Computed values

We ran r²SCAN on Te on As's site at the Ga core of the Frank partial of vacancy type in GaAs [F-43m] (Burgers vector 1/3⟨111⟩, line along ⟨110⟩, fault plane (111), lowest core structure found, one defect per 16.0 Å of line) and found that its distance from Te to its nearest atom (at the core, charge +1) is 2.75 Å, its Löwdin charge of Te (at the core, charge +1) is 0.20 e, its distance of its best site from the core's centre (charge +1) is 5.4 Å and its excess Voronoi volume of its best site in the clean core (charge +1) is 14.7 %.